DFT results

Q: What does HSEsol give for LaRuNAs (P4/nmm, No. 129)?
A: The electronic DOS in a window of about ±0.2 eV centered on the Fermi energy is 0.240 states/eV per atom.